DFT results

Calculations on RuIr4Ni5 in #156 with TM yield an electronic density of states near the Fermi level (within about 0.2 eV) of 1.419 states/eV per atom, a spin polarization ratio near the Fermi energy of -23.26 % and a max. atomic spin moment ms of 0.707 μB.
Calculations on CoPt7 in #225 with PBEsol+SOC yield an electronic density of states near the Fermi level (within about 0.2 eV) of 1.543 states/eV per atom, a max. atomic spin moment ms of 2.037 μB and a maximum absolute site-resolved orbital moment m_orb of 0.043 μB.
With DFT (r2SCAN), we obtain for ZrTa3C3Si in #160 an electronic density of states near the Fermi level (within about 0.2 eV) of 0.473 states/eV per atom.
Calculations on Ti3W3C4 in #156 with optPBE-vdW yield an electronic density of states near the Fermi level (within about 0.2 eV) of 0.730 states/eV per atom.
Calculations on Ge3SSe3Te2 in #156 with mBEEF yield an electronic density of states near the Fermi level (within about 0.2 eV) of 0.457 states/eV per atom.
Calculations on HfFeCo4 in F-43m with DFT (LDA) yield an electronic density of states near the Fermi level (within about 0.2 eV) of 1.270 states/eV per atom, a spin polarization ratio near the Fermi energy of -54.62 % and a max. atomic spin moment ms of 2.647 μB.
With SOGGA, we obtain for Na2IrF6 in #162 (under an applied pressure of 5 GPa) an electronic density of states near the Fermi level (within about 0.2 eV) of 0.817 states/eV per atom, a spin polarization ratio near the Fermi energy of -97.76 % and a max. atomic spin moment ms of 0.690 μB.
With AM05, we obtain for La6In2N in Fm-3m an electronic density of states near the Fermi level (within about 0.2 eV) of 0.918 states/eV per atom.
Calculations on L12 Pd3Au in #221 with WC (remark: doubtful) yield an electronic density of states near the Fermi level (within about 0.2 eV) of 1.352 states/eV per atom.
Calculations on AgOF in #12 with BEEF-vdW yield an electronic density of states near the Fermi level (within about 0.2 eV) of 0.777 states/eV per atom.
Calculations on Mg4Pd2GaAl in P-6m2 with HSEsol yield an electronic density of states near the Fermi level (within about 0.2 eV) of 0.228 states/eV per atom.
With DFT (LDA), we obtain for Ru2PtNiN in #123 (under an applied pressure of 10 GPa) an electronic density of states near the Fermi level (within about 0.2 eV) of 1.212 states/eV per atom.